DFT results

HISS gives a Cl atom occupying an O lattice site in cubic yttrium sesquioxide (Ia-3) (net spin 1 μB at charge 0 and 2 μB at charge -1) (remark: such values missed their lab check) a relaxation energy (charge 0, from the geometry of charge -1) of 1.41 eV, a Huang Rhys factor (charge 0, from the geometry of charge -1) of 36, an effective phonon energy (charge 0, along the 0/-1 configuration coordinate) of 34 meV and an effective phonon energy (charge -1, along the 0/-1 configuration coordinate) of 35 meV. PBEsol predicts that Ca segregant at the N-terminated Cu(111)/TiN(111) coincidence interface (one solute atom per 0.66 nm², matched at 4:3 surface cells, rotated by 30°, TiN strained by -2.4% and -2.4%) (remark: the same calculation in r2SCAN missed its lab check; an idealized interface, with no sites tried inside the TiN; may depend strongly on the coverage; the two sides sheared, so it depends on the coverage) has a Rice-Wang change in the work of separation per solute atom (negative if embrittling) (solute on the Cu fracture surface) of -0.48 eV. one-shot HSE06 on r2SCAN+rVV10 orbitals and geometries predicts that a freestanding (001)-oriented monoclinic ZrO2 (P21/c) thin film with a thickness of 6 cation layers (2×1 cell, bare, doped with 1 Si for Zr per 54 Å² cell, dopants in the outermost cation layer) (remark: not checked against measurements; the k-mesh can miss a band edge) has an ionisation energy (face near the dopants) of 8.62 eV, an ionisation energy (far face) of 8.86 eV, an electron affinity (face near the dopants) of 3.13 eV, an electron affinity (far face) of 3.37 eV and a calculated band gap (counting any surface states) of 5.49 eV. r²SCAN gives an O atom (bonded to 1 In, 1 Ga and 2 Zn; 2.53 Å from the defect) at interstitial H (charge -1; as H on metal; nearest metals In at 1.8 Å, Zn at 1.9 Å, Ga at 2.3 Å, In at 2.6 Å and In at 3.5 Å) in amorphous In-Ga-Zn oxide (In:Ga:Zn = 2:3:1) (remark: not checked against measurements; a learned potential made the glass; usually not the lowest form at this charge; includes a lasting rearrangement of the glass; without the cell's charged background, about 0.2 eV higher per unit of positive charge; with the core hole its sign may differ) an initial-state O 1s binding-energy shift (relative to its element's mean in the defect-free film) of 0.26 eV and an initial-state O 1s binding-energy shift (relative to the same atom without the defect) of -0.43 eV. ωB97X-D3(BJ) gives the vapor-phase oxidative addition Rh(Me-amd)(CO)2 + SiH2Cl2 ⟶ Rh(Me-amd)(SiH2Cl)Cl(CO)2 (Me-amd: N,N'-dimethylacetamidinate) an activation entropy at 298 K and 1 bar (from separated reactants, singlet path) of -190.6 J/(mol K) and a zero-point contribution to the activation enthalpy (from separated reactants, singlet path) of 3.3 kJ/mol. r2SCAN+rVV10 gives the etch step (*NH)SiF2(CH3) + HF(g) → *NH2 + SiF3(CH3)(g) (HF breaking the last Si-N back bond) on α-cristobalite SiO2(101) slab terminated by 4.9 single Si–OH groups per nm² of surface (1.63 nm² cell) a change in the cell's outward dipole (after the step, with any gaseous product gone, from the surface before the step) of -0.09 e Å. r2SCAN+rVV10 on rescaled r2SCAN geometries gives F hopping between interstitial positions in tungsten silicide (WSi2) (I4/mmm) (remark: not checked against measurements) a migration barrier for diffusion within the (001) plane (without zero-point energy) of 0.40 eV and a migration barrier for diffusion within the (001) plane (with zero-point energy from r2SCAN) of 0.38 eV. r²SCAN predicts that Ca_Ti at the (0001) I2 stacking fault in titanium (Ti) (P63/mmc) (remark: this method probably overstates the magnetism) has a distance from Ca to its nearest atom (on the site nearest the fault plane) of 3.017 Å, a distance from Ca to its nearest atom (far from the fault) of 2.998 Å and a relaxation volume (far from the fault) of 11.3 Å³. r²SCAN gives an O atom (bonded to 1 Ga and 3 Zn; 3.68 Å from the defect) at interstitial H (charge -1; as a hydroxyl; nearest metals Zn at 2.3 Å, Zn at 2.4 Å, Zn at 2.6 Å, Zn at 2.7 Å and Ga at 3.0 Å) in amorphous Ga-Zn oxide (Ga:Zn = 1:2) (remark: not checked against measurements; a learned potential made the glass; metals trap two of the electrons, and in HSE06 such forms are almost never as stable as charge +1; includes a lasting rearrangement of the glass; without the cell's charged background, about 0.2 eV higher per unit of positive charge; with the core hole its sign may differ) an initial-state O 1s binding-energy shift (relative to its element's mean in the defect-free film) of 0.11 eV and an initial-state O 1s binding-energy shift (relative to the same atom without the defect) of 0.07 eV. transition-state theory with Eckart tunneling on PW6B95-D3(BJ)//ωB97X-D3(BJ) gives the gas-phase addition W((CH3)3CN)2(N(CH3)2)2 + HCl → W((CH3)3CNH)((CH3)3CN)(N(CH3)2)2Cl (remark: not checked against measurements; overstated, as the saddle lies below the reactants; may be far slower at low pressure) a log10 of the rate constant in cm³ molecule⁻¹ s⁻¹ (100 °C, high-pressure limit) of -10.0, a log10 of the rate constant in cm³ molecule⁻¹ s⁻¹ (200 °C, high-pressure limit) of -10.7, a log10 of the rate constant in cm³ molecule⁻¹ s⁻¹ (300 °C, high-pressure limit) of -11.2 and a log10 of the rate constant in cm³ molecule⁻¹ s⁻¹ (400 °C, high-pressure limit) of -11.5. HSE06 gives the Si-Ga pair (Si_As–Ga_As) in gallium monoarsenide (GaAs) (charge +1, spin 1, about Cs symmetry, nucleus: Si with 4 Ga at 2.36 to 2.45 Å, part of the defect, 4.05 Å from the atom with the most spin) (remark: the ground state is unsure) a net spin on the atom (in its Voronoi cell) of -0.001 electrons. HSE06+D3(BJ) gives a V_O–2F complex near the a-Al2O3/monolayer WSe2 interface (1.7 Å into the amorphous Al2O3 from interface 1) (remark: one site in one model) a net spin moment (charge state 0) of 0.00 μB. ωB97X-D3(BJ) predicts that the gas-phase reaction of Rh(hfac)(CO)2 with CH3OH to give RhH(CH3O)(hfac)(CO)2 (hfac: hexafluoroacetylacetonate) has a Hirshfeld charge on the Rh in the first reactant of 0.25 e, a O-H distance (reacting bond in the second reactant) of 0.96 Å, a O-H Mayer bond order (reacting bond in the second reactant) of 0.98 and a Hirshfeld charge on the O in the second reactant of -0.26 e. r2SCAN on HSE06 geometries predicts that the Ge-B pair (Ge_Si–B_C) in 4H-carborundum (4H polytype, charge +1, spin 1, on the hexagonal site of Si and the quasi-cubic site of C, about C1 symmetry, nucleus: C with 3 Si at 1.88 to 1.89 Å and 1 Ge at 1.96 Å, 3.18 Å from the atom with the most spin) (remark: the ground state is unsure) has a net spin on the atom (in its Voronoi cell) of 0.115 electrons. r2SCAN+rVV10 predicts that a Rh atom occupying an Al lattice site in aluminium antimonide (AlSb) has a Bader charge of the Rh atom (defect charge +2) of -0.37 e and a Bader charge of the Rh atom (defect charge +1) of -0.38 e. DD-r2SCAN predicts that a Pt atom occupying a Mg lattice site in magnesium monoxide (MgO) (net spin 1 μB at charge -1 and 0 μB at charge -2) has a mass-weighted displacement ΔQ between the charge states (-1/-2) of 12.78 amu^½ Å and a largest displacement of an atom between the charge states (-1/-2) of 0.85 Å. LAK on r2SCAN geometries gives an O atom (bonded to 1 Ga and 3 Zn at 1.88 to 2.14 Å) in amorphous Ga-Zn oxide (Ga:Zn = 1:1) (defect-free, quenched sample 7) (remark: such values missed their lab check; a learned potential made the glass; the sign means little, as η is near 1) a quadrupole coupling C_Q of ¹⁷O of -1.64 MHz. HISS predicts that S on O's site in alpha-quartz GeO2 (P3121) (net spin 1 μB at charge +1 and 0 μB at charge 0) (remark: the same atoms are lower as another defect; such values missed their lab check) has a relaxation energy (charge +1, from the geometry of charge 0) of 1.04 eV, a Huang Rhys factor (charge +1, from the geometry of charge 0) of 28, an effective phonon energy (charge +1, along the +1/0 configuration coordinate) of 30 meV, a relaxation energy (charge 0, from the geometry of charge +1) of 1.10 eV, a Huang Rhys factor (charge 0, from the geometry of charge +1) of 27 and an effective phonon energy (charge 0, along the +1/0 configuration coordinate) of 34 meV. HSE06 predicts that Be on B's site next to Si on B's site in h-BN (P63/mmc) (at the measured lattice, charge +1, spin 1/2, about C1 symmetry, nucleus: N with 3 B at 1.42 to 1.45 Å, 2.45 Å from the atom with the most spin) has an isotropic ¹⁴N hyperfine coupling a of 1.90 MHz, an axial ¹⁴N hyperfine coupling b (A∥ = a + 2b) of 2.66 MHz, a quadrupole coupling eQVzz/h of ¹⁴N of -0.52 MHz, a field-gradient asymmetry η of 0.77, a net spin on the atom (in its Voronoi cell) of 0.051 electrons and a net s spin on the atom (in its PAW sphere) of 0.001 electrons. PBEsol gives the band of the Ga-O stretch of O bonded to Ga and Si (mixed with the Si-O stretch of O bonded to Ga and Si; 2 modes per cell) at the reacting site after the step O-H* + O-SiH3* → (O)2SiH2* + H2 (earlier: SiH3(NiPr2) binds at O-H and loses NiPr2 as HNiPr2) on amorphous InGaZnO4 with 6.9 OH/nm² (1.2 nm² cell) (remark: not checked against measurements; one small patch, and a learned potential made the glass; the product may have lower forms; rough, from few k-points) an infrared intensity (per cell, summed over both in-plane directions) of 71 km/mol. HSE06 ΔSCF on r2SCAN+rVV10 geometries gives a surface Hf atom (bonded to 6 O, and to O of the adsorbate; 1.1 Å below the adsorbate-free surface's top heavy atom) beside reacted HCOOH (split into CHO2 (on Hf) and H (on O)) on bare (001) surface of monoclinic HfO2 (coverage 0.95 per nm²) (remark: its lab check passed, but had no case like this; the surface is metastable, as it has a lower form; other products may be lower; less sure for a transition metal in a compound) a core-level Hf 4f7/2 binding-energy shift (relative to the substrate's own line) of 0.31 eV. PBEsol predicts that the (501) facet of cobalt metal (Co) (Fm-3m) (unreconstructed, vicinal to (100)) (remark: not checked against measurements) has a surface energy of 3.10 J/m². Measurements on Co (Fm-3m) find a mean surface energy of 2.282 J/m² (high temperature, near melting point). r2SCAN+rVV10 predicts that an unsupported 8-cation-layer (101) slab cleaved from ferroelectric o-ZrO2 (Pca21) (polar axis c, with 1 × (O added as a peroxide) on each face per 37 Å² cell) (remark: not checked against measurements) has an energy of the crystal that it was cut from relative to the bulk monoclinic (P21/c) phase of 34.8 meV per cation. ωB97M-V/SMD//B3LYP-D4 with 12 explicit outer waters predicts that the complexation equilibrium [Co(H2PO4)(H2O)5]²⁺ + H2PO4⁻ ⇌ [Co(H2PO4)2(H2O)4]⁺ + H2O in water (ligand, in any protonation state: phosphate) (remark: this method missed its lab check; the method's mean absolute error on like measurements is 2.5 log units; a structure keeps a stray imaginary mode) has a log10 of the binding constant at 25 °C of 3.0 and a standard Gibbs energy of reaction at 25 °C of -17.4 kJ/mol.